Calculated properties

[DFT (PBEsol)] Co₃Fe(110) slab (Pmmm), t_film = 4.0 Å: electronic density of states near the Fermi level (within about 0.2 eV) = 1.316 states/eV per atom, near-EF spin polarization = -66.91 %, largest local spin magnetic moment μ_spin = 2.680 μB